First-principles data

ωB97X-D3(BJ) gives gaseous [GaH3]2 (name: gallium trihydride dimer) a zero-point energy of 1.200 eV, a harmonic frequency of the softest vibrational mode of 210 cm-1 and a max. harmonic vib. freq. of 2061 cm-1. r2SCAN+rVV10 predicts that the reaction Si-O + HF → Si-F + H-O of one molecule with one Si-O bond in porous OSG low-k dielectric (SiCOH) with Si:CH3 = 3:2 (represented by Si27C18O45H54) (in the product formed at one typical bond 1.62 Å long, which had 3 O and 1 C around the attacked silicon and 2 Si around the outgoing oxygen at 141° to the bond) (remark: the glass is a bond-switching model) has a Bader effective charge of the Si being attacked of 3.15 e, a net Bader charge on the departing O of -1.48 e, a QTAIM charge of the molecule's F atom of -0.85 e and a partial charge (Bader) on the transferred H of 0.67 e. ωB97M-V//ωB97X-D3(BJ) gives the gas-phase dissociation SiH2(NEt2)⁻ → SiH2⁻ + NEt2 (remark: not checked against measurements) a 0 K dissociation energy of 3.00 eV. r2SCAN-D4//ωB97X-D3(BJ) predicts that the appearance of F⁺ from gaseous PHF2 under electron impact (co-products: PHF + 2 e⁻) (remark: not checked against measurements) has a 0 K thermochemical limit for the reaction of 22.61 eV. scalar-relativistic MP2 predicts that a single gas-phase pair of neutral Ar and La atoms (lowest state found, referenced to the free atoms) (remark: not checked against measurements) has a pair interaction energy at an interatomic distance of 0.9 Å of 263.7 eV, a pair interaction energy at an interatomic distance of 1 Å of 182.4 eV, a pair interaction energy at an interatomic distance of 1.1 Å of 126.0 eV, a pair interaction energy at an interatomic distance of 1.2 Å of 86.89 eV, a pair interaction energy at an interatomic distance of 1.3 Å of 60.95 eV and a pair interaction energy at an interatomic distance of 1.4 Å of 43.16 eV. r2SCAN+rVV10 gives benzene adsorbed on amorphous SiO2 with 4.1 Si-CH3 per nm² (non-dissociative adsorption, θ = 0.69 nm⁻²) (remark: not checked against measurements; one small patch, and a learned potential made the glass) an E_ads (negative for stable adsorption) of -0.59 eV. r2SCAN meta-GGA gives bulk diffusion of Cu in fcc Al (remark: this method missed its lab check) a migration barrier of the Cu_Al–V_Al complex of 0.65 eV. r2SCAN + Landauer transport gives the Cu (fcc)/TaSi2 (C40) interface in the (111)/(0001) orientation (bottom layer named first, 13:4 surface-cell coincidence, residual strain ≤ 2.4%, close-packed rows at 14° to those of the preceding crystal) (remark: this method missed its lab check on sharp joins of pure metals; an idealized interface) an area-specific resistance of 3.17 fΩ m², a mean reflection coefficient for electrons arriving from the bottom Cu layer of 81.9 %, a mean electron reflection probability for incidence from the upper TaSi2 of 45.7 % and an areal Landauer conductance of 0.2012 ×10¹⁵ S/m². transition-state theory on r2SCAN+rVV10 predicts that the reaction Si-Si + H2O → Si-OH + H-Si of one molecule with one Si-Si bond in Si44O66 model of amorphous SiOₓ with x = 1.5 (for one 2.31 Å bond taken as typical, between an attacked Si with 1 O and 3 Si nearest neighbours and a leaving Si with 3 O and 1 Si at 105°, 111° and 116° to the bond) (remark: not checked against measurements; the glass is a bond-switching model; other bonds change too; no tunnelling or back reaction) has a log10(A/s⁻¹) at 900 °C (ZPE term included in A) of 12.3. r2SCAN on HSE06 geometries gives Pt incorporated on the Ga sublattice in gallium mononitride (GaN) (charge 0, spin 3/2, about C3v symmetry, nucleus: Pt with 4 N at 2.09 to 2.10 Å, part of the defect and with the most spin) (remark: transition-metal guests' couplings missed their lab check; much of the isotropic part may be the PAW potential's error; the orbital term is left out, and may be large; in a test radical the isotropic part was over 25% off the all-electron value) a ¹⁹⁵Pt isotropic hyperfine constant of -728 MHz. r2SCAN meta-GGA gives Sn migration by the vacancy mechanism in NiSi (space group Pnma) (on Si's site, paired with a vacancy of Si, axes b < a < c) (remark: this method missed its lab check; an upper bound) an activation energy of diffusion at a fixed vacancy concentration of 1.15 eV. r2SCAN+rVV10 predicts that the reaction MoCl5 → MoCl4* + Cl* at a full inhibitor layer of methanesulfonic acid (bound by MeSO3H → CH3SO3* + ½ H2; 5.9 per nm²), less one molecule per cell, on clean Mo(110) surface (1.54 nm² supercell) (remark: not checked against measurements; a higher saddle may lie on the way; an unconfirmed saddle; the reference layer relaxed to a lower form) has a ΔE‡ relative to the separated reactants of -0.79 eV. r2SCAN meta-GGA gives Zr incorporated on the Al sublattice in aluminium nitride (AlN) (net spin moment: 0 μB for charge +1, 1 μB for charge 0) (remark: such energies were too low in their lab check) a vertical PL energy, conduction band electron captured by the defect at q = +1 of 0.11 eV, a vertical photoionization energy for electron emission from charge state 0 of 1.62 eV, a vertical emission energy for radiative hole capture at charge state 0 of 3.29 eV and a vertical excitation energy from the VBM to the defect level, initial charge state +1 of 4.80 eV. HSE06 hybrid DFT predicts that interstitial Ni in alpha-Ga2O3 (space group R-3c) (remark: this charge state isn't settled) has a d_min(Ni–O), q = +4 of 1.85 Å, a d_min(Ni–O), q = +3 of 1.86 Å, a d_min(Ni–O), q = +2 of 2.01 Å and a d_min(Ni–O), q = +1 of 2.03 Å. a collision-limit estimate on ωB97M-V//PBE0-D3(BJ) predicts that the gas-phase reaction Mo(NEt2)4 → Mo(NEt2)3 + NEt2 (remark: not checked against measurements) has an upper-bound log10 k(p→∞) at 200 °C, with k in s⁻¹ of -8.3, an upper-bound log10 k(p→∞) at 300 °C, with k in s⁻¹ of -3.1 and an upper-bound log10 k(p→∞) at 400 °C, with k in s⁻¹ of 0.6. r2SCAN+rVV10 gives an Al atom (bonded to O and 2 C, and to 3 Ru of the surface) of intact adsorbed AlMe2(OiPr) on bare Ru(0001) (coverage 0.99 per nm²) (remark: at best metastable, as a reacted form is lower) a r(Al-O) of 1.77 Å, a r(Al-C) of 2.00 Å, a minimum adsorbate–substrate bond length d(Al–Ru) of 2.53 Å, a maximum bond length r_max(Al–Ru_surf) of 2.62 Å and a height relative to the topmost heavy atom of the surface before adsorption of 2.0 Å.